Simulation summary

| crystal | case | theory | remark | reaction energy E_rxn, non-interacting separate adsorbates [eV] |
|---|---|---|---|---|
| the reaction cyclo[CCCH2CH2CCCHCH]* → CCH2CH2CCCHCHC* on Ru(0001) | - | optB88-vdW//rev-vdW-DF2 | not checked against measurements | -0.79 |
| CH3OH* + F* → CH3O* + HF* on Mo(110) (7.1 F/nm² precoverage) | 1.12 nm² of surface per periodic cell | rev-vdW-DF2 | not checked against measurements; the layer rearranges into a higher form than its reference, and a lower one may exist; an adsorbed state may be short-lived | 0.02 |